Within r2SCAN+rVV10, RuBr₂Cl (Amm2, orthorhombic) is found to have a Ru atomic magnetic moment μ(Ru) of 0.22 μ_B.
Ba₃Sr₃AgIn₂ (P-62m, hexagonal) was studied in r²SCAN, where its Ba atomic magnetic moment μ(Ba) equals 0.05 μ_B, its Sr atomic magnetic moment μ(Sr) equals 0.03 μ_B, its Ag atomic magnetic moment μ(Ag) equals 0.10 μ_B and its In atomic magnetic moment μ(In) equals 0.14 μ_B.
CaVF₄ (I4₁md, tetragonal) was studied in r2SCAN+U, where its V atomic magnetic moment μ(V) equals 2.28 μ_B.
Within r2SCAN+U, BaYMn₂O₆ (C2/m, monoclinic) is found to have a Mn atomic magnetic moment μ(Mn) of 3.12 μ_B.
Tl2Mn2CrS6 (C2/m) was studied in r²SCAN, where its Mn atomic magnetic moment μ(Mn) equals 3.50 μ_B and its Cr atomic magnetic moment μ(Cr) equals 2.76 μ_B.
InGaUBr₆ (P-31c, trigonal) was studied in r2SCAN+U, where its U atomic magnetic moment μ(U) equals 1.98 μ_B.
Within r²SCAN, Pa₃Pu₂O₉ (I-4m2, tetragonal) is found to have a Pu atomic magnetic moment μ(Pu) of 4.51 μ_B.
Within r2SCAN+rVV10, Rb₃NiO₂ (P4₂/mnm, tetragonal) is found to have a Ni atomic magnetic moment μ(Ni) of 0.82 μ_B and an O atomic magnetic moment μ(O) of 0.10 μ_B.
Within r²SCAN, Sr2CmOsO6 (P21/c) is found to have a site-projected magnetic moment of curium of 6.23 μ_B and an Os atomic magnetic moment μ(Os) of -1.36 μ_B.
CoInSn₄ (C2/c, monoclinic) was studied in r²SCAN, where its Co atomic magnetic moment μ(Co) equals 0.92 μ_B.
Within r2SCAN+U, Ni₂PdNpO₈ (Cmmm, orthorhombic) is found to have a Ni atomic magnetic moment μ(Ni) of 1.54 μ_B, a Pd atomic magnetic moment μ(Pd) of 0.17 μ_B and a Np atomic magnetic moment μ(Np) of 0.94 μ_B.
Rh₂NiGe (Fmmm, orthorhombic) was studied in r²SCAN, where its Ni atomic magnetic moment μ(Ni) equals 0.73 μ_B.
Within r2SCAN+U, GdCrVO₆ (Cc, monoclinic) is found to have a Gd atomic magnetic moment μ(Gd) of 6.86 μ_B, a Cr atomic magnetic moment μ(Cr) of 1.62 μ_B and a V atomic magnetic moment μ(V) of 0.08 μ_B.
Within r2SCAN+U, Ba7Cr(BO3)6 (P-1) is found to have a Cr atomic magnetic moment μ(Cr) of 1.82 μ_B.
CrGeO₄ (Cmmm, orthorhombic) was studied in r2SCAN+U, where its Cr atomic magnetic moment μ(Cr) equals 1.91 μ_B.
Within r²SCAN, Sr₂EuAmO₆ (P2₁/c, monoclinic) is found to have a Eu atomic magnetic moment μ(Eu) of 5.93 μ_B and an Am atomic magnetic moment μ(Am) of 3.98 μ_B.